DFT results

[HISS] Rb2CuAuCl2Br4 (I4/mmm), (100) surface, 11.1 Å film (remark: doubtful: it includes the strain energy of another functional's geometry): surface energy γ = 0.1 J/m2
[LDA] Ca2PdIn (P4/mmm), (110) surface, 7.4 Å film (remark: doubtful: it includes the strain energy of another functional's geometry): surface energy γ = 0.9 J/m2